## cubic ordered Ta0.25Nb0.75 (Fm-3m)
DFT (r2SCAN) results
average DOS within approximately ±0.4 eV of the Fermi level: 1.333 states/eV per atom

## monoclinic HNaO, (010) face, 6.7 Å film
DFT-LDA results
electron affinity: 1.75 eV

## Cd3SSeTe (P3m1), neutral Cd interstitial, 24-atom cell
PBE+D3(BJ) results
remark: doubtful
total magnetic moment per cell: 0.182 μ_B
largest local spin magnetic moment μ_spin: 0.071 μ_B

## monoclinic CrMoO12W2 (Cm)
LDA+U results
remark: doubtful
direction-averaged hole mass mh (harmonic mean): 1.689 mₑ

## rhombohedral Al2NP (R-3m), C_{N} defect, 1 in 7
DFT (r2SCAN) results
remark: doubtful
average DOS within approximately ±0.4 eV of the Fermi level: 0.148 states/eV per atom

## orthorhombic AlCuTi2 (Pmmm)
DFT (PBE) results
average DOS within approximately ±0.2 eV of the Fermi level: 1.014 states/eV per atom
modulus of rigidity (Hill average): 52.92 GPa
Young's modulus (Voigt–Reuss–Hill average): 138.0 GPa

## monoclinic CoGe4IrNi6Si4 (Pm)
DFT (r2SCAN) results
average DOS within approximately ±0.4 eV of the Fermi level: 0.304 states/eV per atom

## orthorhombic B2FeNi (Amm2), (010) face, 4.3 Å film
RPBE results
remark: doubtful: it includes the strain energy of another functional's geometry
E_surf: 2.90 J/m2

## NbTaMo2 (Fm-3m), (110) surface, 4.5 Å film
DFT (PBEsol) results
calculated band-gap energy: 0.00 eV

## rhombohedral Cd4CsP3 (R-3m), (11-20) face, 6.5 Å film
DFT (r2SCAN) results
average nearest-neighbor distance: 2.695 angstrom
film thickness (nucleus to nucleus): 5.422 angstrom
shortest interatomic distance: 2.482 angstrom

## trigonal AlAsGaSb (P3m1), (11-20) face, 6.3 Å film
DFT-LDA results
ionization potential: 5.16 eV

## SOD-MgO, V_{O}⁰ defect, 24-atom cell, Mg-rich
DFT (PBE) results
E_form: 0.74 eV

## hexagonal ordered CaCl1.5Br0.5 (P-6m2), (11-20) face, 11.8 Å film
PET-OMAD-S (machine-learned potential) results
E_surf: 0.12 J/m2

## tetragonal Cl4H2Mg3 (I4/mmm), (100) face, 14.6 Å film
DFT (PBE) results
remark: doubtful: it includes the strain energy of another functional's geometry
E_surf: 0.11 J/m2

## TiSn2Se6 (P-3m1), In substituting for Sn, 12.5% In
r²SCAN+D3(BJ) results
remark: doubtful: the moment doesn't fit the electron count, so bands are partly filled on this k-mesh
total magnetic moment per cell: 0.778 μ_B
largest local spin magnetic moment μ_spin: 0.100 μ_B

## 3C-CSi, In_{Si} defect, 1 in 16
DFT (PBE) results
remark: doubtful
total magnetic moment per cell: 0.302 μ_B
largest local spin magnetic moment μ_spin: 0.022 μ_B

## ZrSn2Se5S, sheet
HSE03 results
remark: doubtful: it includes the strain energy of another functional's geometry
ΔE_mix vs. isostructural 2D ZrSn2S6 and 2D ZrSn2Se6: -9.707 meV per atom

## cubic ReSTe (F-43m), (001) face, 15.3 Å film
DFT (PBE) results
E_surf: 0.49 J/m2

## sinoite (N2OSi2), (110) face, 14.1 Å film
PBE0 results
electron affinity: 2.05 eV

## trigonal AlGa2Sb3 (P3m1), V_{Al}⁰ defect (site 1 of 2), 36-atom cell
DFT (PBE) results
calculated gap between the highest occupied and lowest unoccupied levels: 0.000 eV

## 2H-S2W (P6_3/mmc), freestanding sheet, 3 layers
rev-vdW-DF2 results
cleavage energy: 0.38 J/m2

## SnBiSbTe4 (R3m), sheet, 2 layers
DFT (PBE) results
remark: doubtful
ionization potential: 4.76 eV

## MgPt2Al (P21), (001) surface, 14.9 Å film
DFT (r2SCAN) results
electron work function: 4.07 eV

## corundum-type In2O3
RPBE results
calculated band-gap energy: 1.09 eV
measured: optical gap = 3.7 eV (corundum (α))

## tetragonal CoO4SrY (I4mm), (100) face, 3.7 Å film
r²SCAN+rVV10 results
remark: doubtful: it includes the strain energy of another functional's geometry
E_surf: 1.28 J/m2

## rhombohedral BrCa2N (R-3m), V_{Ca}⁰ defect, under +2.25% of biaxial strain in the (0001) plane (on the ordered crystal's own axes), 28-atom cell, from the pure elements
SevenNet-0 (machine-learned potential) results
E_form: 3.55 eV

## trigonal FeH2O2 (P-3m1), freestanding sheet, 2 layers
LDA+U results
remark: doubtful: the run may have ended in a false, metastable or unconverged electronic or spin state
magnetic moment: 0.80 Bohr magnetons per atom

## orthorhombic LaMg2Ni (Cmcm)
MACE-MPA-0 (machine-learned potential) results
remark: doubtful: it relaxed to a cell whose proportions differ from the given one's by over 8%
formation energy from the elements: -0.25 eV per atom

## hcp Ni (P63/mmc)
revPBE results
remark: doubtful
magnetic moment: 0.65 Bohr magnetons per atom
measured: Ni (fcc, Fm-3m): saturation moment per atom = 0.6 μB

## orthorhombic ordered AlP0.25Sb0.75 (Amm2)
DFT-LDA results
average volume per atom: 26.1 Å3/atom

## hexagonal CoRh (P-6m2), (11-20) face, 5.3 Å film
DFT (PBE) results
average DOS within approximately ±0.2 eV of the Fermi level: 1.288 states/eV per atom
spin polarization near the Fermi level: -60.44 %
largest local spin magnetic moment μ_spin: 2.109 μ_B

## monoclinic NbS5Se3W3 (Cm), V_{W}⁰ defect (next to 5 S and 1 Se), 24-atom cell
PBE+D3(BJ) results
average outward displacement of the defect's nearest neighbors: 0.019 angstrom
maximum host-atom displacement: 0.437 angstrom